We ran r²SCAN on As₂Pd₂Sr [P4/nmm] and found that its Drude plasma energy ħΩ_p is 4.05 eV, its √⟨v_F²⟩ is 5.18 ×10⁵ m/s, its ρ0 × λ is 17.6 ×10⁻¹⁶ Ω m², its minimum plasma frequency is 2.18 eV, its largest intraband plasma frequency is 4.72 eV and its ρ0λ along the best axis is 13.2 ×10⁻¹⁶ Ω m². We ran r²SCAN on Mn₃V₄W [P4/mmm] and found that its Drude plasma energy ħΩ_p is 3.41 eV, its √⟨v_F²⟩ is 3.78 ×10⁵ m/s, its ρ0 × λ is 18.1 ×10⁻¹⁶ Ω m², its minimum plasma frequency is 0.69 eV, its largest intraband plasma frequency is 4.15 eV and its ρ0λ along the best axis is 12.4 ×10⁻¹⁶ Ω m².